Simulation summary

Q: What does HSE06-D3(BJ)//r²SCAN+rVV10 give for H2 adsorbed on a-Al2O3/O-Co(C5H5)* with 7.2 OH nm⁻², formed via O-H* + CoCp2 → O-Co(C5H5)* + CpH (1.11 nm² of surface per supercell) (remark: not checked against measurements; includes a rearrangement of the surface; its electronic state is in doubt; one patch of a glass that a learned potential made; the precursor's own reaction is doubtful; the slab has a lower form)?
A: The molecular adsorption energy, E(surface + molecule) − E(surface) − E(molecule) is 0.00 eV.